diffusion of the pair of substitutional S and a vacancy on Si sites along the coincidence interface of tetragonal MoSi2(110) with N-terminated TiN(111), matched at 4:9 surface cells, rotated by 0.1°, TiN strained by 0.9% and 0.6% by DFT (PBEsol) (remark: the same calculation in r2SCAN missed its lab check; an idealized interface) → segregation energy from the same defect in bulk MoSi2 (negative if bound) -1.22 eV
diffusion of the pair of substitutional As and a vacancy on Si sites along the coincidence interface of tetragonal MoSi2(110) with Ta-terminated WC-type TaN(0001), matched at 4:9 surface cells, rotated by 0.1°, TaN strained by 2.8% and 2.5% by r2SCAN meta-GGA (remark: this method missed its lab check; an idealized interface) → segregation energy from the same defect in bulk MoSi2 (negative if bound) -1.39 eV
diffusion of the Mo self-interstitial along the coincidence interface of tetragonal MoSi2(110) with Ru(0001), matched at 7:19 surface cells, rotated by 4.2°, Ru strained by 1.6% and 1.3% by r2SCAN meta-GGA (remark: this method missed its lab check; an idealized interface; metastable, as the host can rebuild around the defect; the defect's lowest form includes an antisite, and might come apart) → segregation energy from the same defect in bulk MoSi2 (negative if bound) -3.67 eV
diffusion of the interstitial N along the coincidence interface of tetragonal MoSi2(110) with β-Si3N4(0001), matched at 3:1 surface cells, rotated by 29.9°, Si3N4 strained by 3.1% and 2.8% by r2SCAN meta-GGA (remark: this method missed its lab check; an idealized interface) → segregation energy from the same defect in bulk MoSi2 (negative if bound) -4.54 eV